Q: What does ωB97X-D3(BJ) give for gaseous MoCl5(hmds) (name: (bis(trimethylsilyl)amido)pentachloromolybdenum)?
A: The E_ZPE is 6.553 eV.

Task: estimate the r2SCAN+rVV10 result for the reaction Al* + 3 F* + 2 PEt3(g) → Al vacancy + AlF3(PEt3)2(g) at a top Al atom (originally bonded to 3 O and 3 F) on surface-fluorinated α-Al2O3(0001), 15.3 F nm⁻² (cell area 1.37 nm²) (remark: not checked against measurements).
Answer: overall energy of reaction per atom etched 2.38 eV

Q: What does r2SCAN+rVV10 give for lone zirconium atom on a free-standing one-layer 1T-TiS2 membrane with two S vacancies, one in each face and as near each other as possible (activated state for permeation through the membrane) (remark: the spin state depends on the k-mesh)?
A: The Hirshfeld spin population of Zr, N↑ − N↓ is 0.01 μB and the total magnetic moment is 4 μB.

Q: What does r2SCAN+rVV10 give for monoclinic Hf0.25Zr0.75O2, space group P21/c, with Ti substituted on 6.25% of the cation sublattice (unstressed, disorder represented by a single Zr23Hf7Ti2O64 quasirandom cell) (remark: not checked against measurements)?
A: The Hill average of the bulk modulus, KH is 172 GPa and the isotropic aggregate shear modulus, (GV + GR)/2 is 93 GPa.

Task: estimate the PBEsol result for Ag_Zr at the prismatic ⟨a⟩ edge dislocation in Zr (P6_3/mmc, no. 194) (b = 1/3⟨11-20⟩, ξ ∥ [0001], gliding on (1-100), periodic images of the defect 10.2 Å apart along the line) (remark: the same calculation in r2SCAN missed its lab check in other metals).
Answer: defect–dislocation binding energy, positive for attraction 0.46 eV

Task: estimate the RPBE-D3//r2SCAN+rVV10 result for dicobalt hexacarbonyl tert-butylacetylene adsorbed on hydroxylated rutile SnO2(110), with 4.7 terminal OH and 4.7 bridging OH per nm² (molecular adsorbate, areal density 0.78 nm⁻²) (remark: not checked against measurements; depends on the slab's thickness).
Answer: ΔE_ads (negative means binding) -0.83 eV

Q: What does r2SCAN+rVV10 give for the ligand transfer F* + TiCl4 → Cl* + TiFCl3, which hands Cl to a top Zr atom (originally bonded to 5 F and 3 O; already with 2 Cl in place of as many F) on fluorinated m-ZrO2(-111) with 18.0 F/nm² (cell area 1.33 nm²) (remark: not checked against measurements; other bonds change too; the ligand ends on another atom; the starting surface has a lower form; the surface is metastable, as it has a lower form)?
A: The net reaction energy including product desorption, relative to the separated reactants is 0.25 eV.

Task: estimate the r2SCAN result for an O atom (neighbours Ga at 1.84 Å (which has 5 O), Ga at 1.96 Å (5 O), Ga at 1.98 Å (5 O), Ga at 2.21 Å (5 O)) in a-InGaO (In:Ga = 1:5) (no defects, quench #8) (remark: not checked against measurements; a learned potential made the glass).
Answer: O 1s binding energy shift without final-state effects, relative to the O average in the defect-free film -0.04 eV

Q: What does r2SCAN+rVV10 give for the band of the C-C stretch of CH bonded to two C and Mg (the lower in wavenumber of 2 such; one mode per cell) at the reacting site after the step O-SiMe3* + MgCp2 → O-Mg(C5H5)* + Si(C5H5)Me3 (earlier: SiMe3(NMe2) binds at O-H and loses NMe2 as HNMe2) on OH-terminated α-cristobalite SiO2(101) with 4.9 single Si-OH groups per nm² (simulation cell of 1.6 nm²) (remark: not checked against measurements; the product may have lower forms)?
A: The infrared band strength per cell for out-of-plane polarisation is 0.1 km/mol.

Task: estimate the rev-vdW-DF2 result for an interstitial P atom beneath the Cu(100) surface (1.7 P nm⁻², minimum-energy site for 2.15 Å ≤ depth ≤ 4.3 Å).
Answer: maximum relaxation distance of any host atom 0.83 angstrom and E_strain(host) 2.48 eV

Q: What does r2SCAN give for a Ga atom (bonded to 4 O; 2.99 Å from the defect) at an O vacancy holding one H (charge +1; as H on metal; the missing O was bonded to 2 Ga and 1 Zn; nearest metals Zn at 1.7 Å, Ga at 1.8 Å, Ga at 3.1 Å, Ga at 3.3 Å and Ga at 3.3 Å) in a-GaZnO (Ga:Zn = 2:1) (remark: not checked against measurements; a learned potential made the glass; without the cell's charged background, about 0.2 eV higher per unit of positive charge; with the core hole its sign may differ)?
A: The Ga 1s binding energy shift without final-state effects, relative to the Ga average in the defect-free film is -0.04 eV and the Ga 1s BE shift (initial state only, same atom, defective minus pristine) is -0.19 eV.

Q: What does PBEsol ΔSCF on r2SCAN+rVV10 geometries give for an F atom (in F2Si; bonded to Si; one of 2 alike) of reacted SiF2 (turned into F2HOSi (with OH from the slab, on Si)) on silicon (100) surface (2×1) whose dimers each carry one hydrogen atom and one OH group, with all the groups on the same side of the row (adsorbate coverage of 0.85 per nm²) (remark: not checked against measurements; the surface is metastable, as it has a lower form; other products may be lower)?
A: The ΔBE(F 1s) vs. F bonded to Si in SiF2(g) is -2.55 eV.

Q: What does r2SCAN ΔSCF on r2SCAN+rVV10 geometries give for a Cl atom (in Cl3Hf; bonded to Hf, and to W of the surface) of the adsorbed product of the step HfCl4 → HfCl3* + Cl* on O(2×1)/W(110) with threefold-hollow adsorption at θ_O = 0.5 (adsorbate coverage of 0.88 per nm²) (remark: not checked against measurements; the product may have lower forms)?
A: The Cl 2p3/2 BE shift (after adding the work function of the surface without adsorbates, reference: Cl attached to Hf in HfCl4 vapor) is -1.79 eV, the Cl 2p3/2 BE shift, initial-state part (adsorbate-free surface WF added, reference: Cl bonded to Hf in gas-phase HfCl4) is 0.68 eV and the Cl 2p3/2 BE shift due to final-state effects, referenced to Cl bound to Hf in HfCl4 vapor (WF of the adsorbate-free surface added to the BE) is -2.47 eV.

Q: What does PBEsol (partly with r2SCAN force constants) + T-matrix give for Ge-site La in zincblende GeSi (chemically ordered cell, net defect charge -1, La relaxes to a quasi-interstitial position next to its vacated site) (remark: not checked against measurements; from a small supercell, whose images affect the defect strongly; the real, disordered material conducts heat much less well; rough, as an atom is too loosely held to be harmonic)?
A: The lowest resonant phonon-scattering frequency, sharp or broad, from the scattering phase shifts is 0.77 THz.

Task: estimate the PBEsol result for polar orthorhombic (Pca21) Hf0.5Zr0.5O2 with Al on 6.25% of the cation sites and P on 6.25% of the cation sites (stress-free, one quasi-random Hf14Zr14Al2P2O64 cell, single domain, axis 1 the long one and 3 along the polarization as counted from fluorite) (remark: not checked against measurements).
Answer: piezoelectric coefficient e31 -1.30 C/m2, piezoelectric coefficient e32 -1.24 C/m2, piezoelectric coefficient e15 -0.16 C/m2 and piezoelectric coefficient e24 0.75 C/m2

Task: estimate the r2SCAN result for an O atom (bonded to 1 In and 3 Ga; to 1 In and 2 Ga without the defect; 3.00 Å from the defect) at an O vacancy (charge 0; the missing O was bonded to 2 In and 2 Ga; nearest metals In at 1.9 Å, Ga at 1.9 Å, Ga at 2.4 Å, In at 2.4 Å and In at 3.6 Å) in a-InGaZnO (In:Ga:Zn = 2:3:1) (remark: such values missed their lab check; a learned potential made the glass).
Answer: ¹⁷O quadrupolar coupling constant C_Q 4.38 MHz and quadrupole asymmetry parameter η 0.79